Simulation summary

S2 Sn1 Sr1 (P2_1/c, #14) by r2SCAN+rVV10 => field gradient Vzz (Sr) 4.08 ×10²¹ V/m², field gradient's asymmetry (Sr) 0.29, quadrupole coupling size (Sr) 30.1 MHz, highest NQR line (Sr) 4.98 MHz, field gradient Vzz (Sn) -15.8 ×10²¹ V/m², field gradient's asymmetry (Sn) 0.25
Fe2 Ga1 Pd6 (C2/m, #12) by r²SCAN => field gradient Vzz (Fe) -5.06 ×10²¹ V/m², field gradient's asymmetry (Fe) 0.03, field gradient Vzz (Ga) 3.18 ×10²¹ V/m², field gradient's asymmetry (Ga) 0.60, quadrupole coupling size (Ga) 13.1 MHz, highest NQR line (Ga) 6.95 MHz
Ca1 Cu10 La1 (Pmmm, #47) by r²SCAN => field gradient Vzz (Ca) 2.91 ×10²¹ V/m², field gradient's asymmetry (Ca) 0.08, quadrupole coupling size (Ca) 2.87 MHz, highest NQR line (Ca) 0.615 MHz, field gradient Vzz (La) 10.3 ×10²¹ V/m², field gradient's asymmetry (La) 0.04
Al1 Fe1 Hf2 (P4/mmm, #123) by r²SCAN => field gradient Vzz (Hf) 4.51 ×10²¹ V/m², field gradient's asymmetry (Hf) 0.00, quadrupole coupling size (Hf) 368 MHz, highest NQR line (Hf) 78.8 MHz, field gradient Vzz (Fe) 0.84 ×10²¹ V/m², field gradient's asymmetry (Fe) 0.00
CuSn2Sb3 (Cc) by r2SCAN+rVV10 => field gradient Vzz (Cu) 1.69 ×10²¹ V/m², field gradient's asymmetry (Cu) 0.84, quadrupole coupling size (Cu) 8.97 MHz, highest NQR line (Cu) 4.98 MHz
C1 N3 O2 Sc6 (C2/m, #12) by r²SCAN => field gradient Vzz (C) -0.20 ×10²¹ V/m², field gradient's asymmetry (C) 0.48, field gradient Vzz (O) 0.09 ×10²¹ V/m², field gradient's asymmetry (O) 0.28, quadrupole coupling size (O) 0.055 MHz, highest NQR line (O) 0.016 MHz
MgRuGa2 (Cmcm) by r²SCAN => field gradient Vzz (Mg) -2.57 ×10²¹ V/m², field gradient's asymmetry (Mg) 0.63, quadrupole coupling size (Mg) 12.4 MHz, highest NQR line (Mg) 3.47 MHz, field gradient Vzz (Ru) 1.84 ×10²¹ V/m², field gradient's asymmetry (Ru) 0.47
Cu1 Se3 Sr1 Tm1 (Cmcm, #63) by r²SCAN => field gradient Vzz (Sr) 1.99 ×10²¹ V/m², field gradient's asymmetry (Sr) 0.96, quadrupole coupling size (Sr) 14.7 MHz, highest NQR line (Sr) 2.25 MHz, field gradient Vzz (Cu) 1.05 ×10²¹ V/m², field gradient's asymmetry (Cu) 0.66
Ba5 Pb1 S6 (C2/m, #12) by r2SCAN+rVV10 => field gradient Vzz (Pb) 0.147 ×10²¹ V/m², field gradient's asymmetry (Pb) 0.70
Cu2MgCr4S8 (R-3m) by r²SCAN => field gradient Vzz (Cu) -1.84 ×10²¹ V/m², field gradient's asymmetry (Cu) 0.00, quadrupole coupling size (Cu) 9.77 MHz, highest NQR line (Cu) 4.89 MHz, field gradient Vzz (Mg) -1.49 ×10²¹ V/m², field gradient's asymmetry (Mg) 0.00
O6 Pt3 Zn1 (Cmmm, #65) by r²SCAN => field gradient Vzz (Zn) 5.75 ×10²¹ V/m², field gradient's asymmetry (Zn) 0.41, quadrupole coupling size (Zn) 17.0 MHz, highest NQR line (Zn) 4.94 MHz
Ho1 Sb2 Se6 Tl3 (C2/m, #12) by r2SCAN+rVV10 => field gradient Vzz (Sb) -1.75 ×10²¹ V/m², field gradient's asymmetry (Sb) 0.07, quadrupole coupling size (Sb) 23.0 MHz, highest NQR line (Sb) 6.91 MHz
As1 Ga1 N2 Ti4 (P-6m2, #187) by r²SCAN => field gradient Vzz (Ga) -15.5 ×10²¹ V/m², field gradient's asymmetry (Ga) 0.00, quadrupole coupling size (Ga) 64.3 MHz, highest NQR line (Ga) 32.1 MHz, field gradient Vzz (As) -8.23 ×10²¹ V/m², field gradient's asymmetry (As) 0.00
F6 Hg1 K1 Tl1 (P312, #149) by r²SCAN => field gradient Vzz (F) -8.26 ×10²¹ V/m², field gradient's asymmetry (F) 0.88
Al3 Ti1 V12 (Pmmm, #47) by r²SCAN => field gradient Vzz (Ti) -0.67 ×10²¹ V/m², field gradient's asymmetry (Ti) 0.08, quadrupole coupling size (Ti) 3.99 MHz, highest NQR line (Ti) 0.855 MHz
Al1 Ba2 Se4 (P2_1/m, #11) by r2SCAN+rVV10 => field gradient Vzz (Al) 2.08 ×10²¹ V/m², field gradient's asymmetry (Al) 0.42, quadrupole coupling size (Al) 7.38 MHz, highest NQR line (Al) 2.15 MHz
Ho1 Li1 O8 W2 (P2/c, #13) by r²SCAN => field gradient Vzz (Li) 0.106 ×10²¹ V/m², field gradient's asymmetry (Li) 0.72, quadrupole coupling size (Li) 0.103 MHz, highest NQR line (Li) 0.056 MHz, field gradient Vzz (W) -24.0 ×10²¹ V/m², field gradient's asymmetry (W) 0.98
Fe1 Ir4 Rh3 (C2/m, #12) by r²SCAN => field gradient Vzz (Fe) -1.95 ×10²¹ V/m², field gradient's asymmetry (Fe) 0.94
Au1 Cu2 Ti2 Zn2 (R-3m, #166) by r²SCAN => field gradient Vzz (Ti) -0.83 ×10²¹ V/m², field gradient's asymmetry (Ti) 0.39, quadrupole coupling size (Ti) 4.96 MHz, highest NQR line (Ti) 1.05 MHz, field gradient Vzz (Cu) 1.24 ×10²¹ V/m², field gradient's asymmetry (Cu) 0.20
C12H13B2N (P-1) by r2SCAN+rVV10 => field gradient Vzz (N) -2.02 ×10²¹ V/m², field gradient's asymmetry (N) 0.11, quadrupole coupling size (N) 1.00 MHz, highest NQR line (N) 0.777 MHz
Fe5 Gd1 P3 (Pnma, #62) by r²SCAN => field gradient Vzz (Gd) -3.14 ×10²¹ V/m², field gradient's asymmetry (Gd) 0.59, quadrupole coupling size (Gd) 96.5 MHz, highest NQR line (Gd) 50.9 MHz
Nb3VMn2 (P4/mmm) by r²SCAN => field gradient Vzz (V) 2.23 ×10²¹ V/m², field gradient's asymmetry (V) 0.00, quadrupole coupling size (V) 2.80 MHz, highest NQR line (V) 0.601 MHz, field gradient Vzz (Mn) -1.04 ×10²¹ V/m², field gradient's asymmetry (Mn) 0.00
NaSnS2 (R-3m) by r²SCAN => field gradient Vzz (Na) -0.39 ×10²¹ V/m², field gradient's asymmetry (Na) 0.00, quadrupole coupling size (Na) 0.980 MHz, highest NQR line (Na) 0.490 MHz, field gradient Vzz (Sn) 1.17 ×10²¹ V/m², field gradient's asymmetry (Sn) 0.00
B4 Mg1 Rh4 (P4_2/nmc, #137) by r²SCAN => field gradient Vzz (B) -0.48 ×10²¹ V/m², field gradient's asymmetry (B) 0.81, quadrupole coupling size (B) 0.468 MHz, highest NQR line (B) 0.258 MHz
Cu4 Pd8 Sr1 (I4/mmm, #139) by r²SCAN => field gradient Vzz (Cu) 2.06 ×10²¹ V/m², field gradient's asymmetry (Cu) 0.29, quadrupole coupling size (Cu) 10.9 MHz, highest NQR line (Cu) 5.55 MHz
Bi1 Ca8 Pt2 (C2/m, #12) by r²SCAN => field gradient Vzz (Bi) 31.1 ×10²¹ V/m², field gradient's asymmetry (Bi) 0.65, quadrupole coupling size (Bi) 318 MHz, highest NQR line (Bi) 51.1 MHz
CoRhAl2 (P4/mmm) by r²SCAN => field gradient Vzz (Al) -0.04 ×10²¹ V/m²
Bi1 Cu1 S2 (Pm, #6) by r²SCAN => field gradient Vzz (Bi) -34.9 ×10²¹ V/m², field gradient's asymmetry (Bi) 0.11, quadrupole coupling size (Bi) 356 MHz, highest NQR line (Bi) 59.2 MHz, field gradient Vzz (Cu) 2.26 ×10²¹ V/m², field gradient's asymmetry (Cu) 0.98
NbS2Br2 (P-1) by r2SCAN+rVV10 => field gradient Vzz (Nb) 6.77 ×10²¹ V/m², field gradient's asymmetry (Nb) 0.19, quadrupole coupling size (Nb) 52.4 MHz, highest NQR line (Nb) 8.70 MHz
Al1 C2 Ti4 Zn1 (P-6m2, #187) by r²SCAN => field gradient Vzz (Zn) -11.1 ×10²¹ V/m², field gradient's asymmetry (Zn) 0.00, quadrupole coupling size (Zn) 32.7 MHz, highest NQR line (Zn) 9.82 MHz, field gradient Vzz (Al) -4.45 ×10²¹ V/m², field gradient's asymmetry (Al) 0.00
Ga1 H1 Ra1 Si1 (P3m1, #156) by r²SCAN => field gradient Vzz (Si) -3.97 ×10²¹ V/m², field gradient's asymmetry (Si) 0.00, field gradient Vzz (H) 0.44 ×10²¹ V/m², field gradient's asymmetry (H) 0.00, quadrupole coupling size (H) 0.030 MHz, highest NQR line (H) 0.023 MHz
Hf2 In1 Zr1 (I4/mmm, #139) by r²SCAN => field gradient Vzz (Hf) 3.26 ×10²¹ V/m², field gradient's asymmetry (Hf) 0.00, quadrupole coupling size (Hf) 265 MHz, highest NQR line (Hf) 56.9 MHz, field gradient Vzz (Zr) -10.8 ×10²¹ V/m², field gradient's asymmetry (Zr) 0.00